Computed values

Ta3V3GaGe [R3] (+1.5% biaxial strain in the (10-10) plane) was studied in DFT-PBEsol, where its lattice parameter c equals 8.580 Å, its mass density equals 11.48 g/cm3, its mean nearest-neighbour (NN) spacing equals 2.530 Å, its d_min(V–first shell) equals 2.450 Å, its largest V–ligand distance in the first coordination shell equals 3.184 Å and its lattice strain Δd/d0 of the (10-10) planes equals -2.196 %.

YAl3Ga2N6 [P3m1] was studied in DFT-HSE06, where its theoretical lowest direct bandgap equals 2.219 eV.

K2ZnZrSe4 [F-43m] was studied in DFT (LDA), where its average volume per atom equals 41.8 Å^3/atom.

Ga3NPAs [Imm2] was studied in DFT-r2SCAN, where its lowest zone-center optical phonon frequency (negative if imaginary) equals 84.05 1/cm.

Within DFT-r2SCAN, In2AuSb3 [P-3m1] is found to have an average volume per atom of 26.7 Å^3/atom.

Within HSEsol, PbAl2TiO6 [P4/mmm] (cell parameters taken from PbAl2HfO6) is found to have a theoretical lowest direct bandgap of 1.774 eV.

Within optB88-vdW, Ti3Mn3InSb [Amm2] (remark: doubtful) is found to have a density of electronic states g(E) within roughly 0.2 eV on either side of the Fermi level of 0.890 states/eV per atom, a spin polarization around the Fermi energy of -14.56 % and a highest spin moment of any atom of 2.328 μ_B.

Within HSE06@PBE, an isolated sheet of ordered Mo0.25W0.75S0.5Se1.5 is found to have a theoretical energy band gap of 2.05 eV.

ordered Mn3Si0.5Sn0.5C [P4/mmm] was studied in DFT (LDA), where its density of electronic states g(E) within roughly 0.2 eV on either side of the Fermi level equals 0.725 states/eV per atom, its spin polarization around the Fermi energy equals -32.35 % and its highest spin moment of any atom equals 0.914 μ_B.

Sc2GaAlSe6 [R3] was studied in MACE-MPA-0 (machine-learned potential), where its average volume per atom equals 23.6 Å^3/atom.

PdZnPb2O6 [R3] was studied in DFT-PBEsol, where its heat of formation equals -0.91 eV atom⁻¹.

Within PET-MAD-S 1.6 (machine-learned potential), In2GaSb3 [I-4m2] is found to have a lowest zone-center optical phonon frequency (negative if imaginary) of 46.21 1/cm.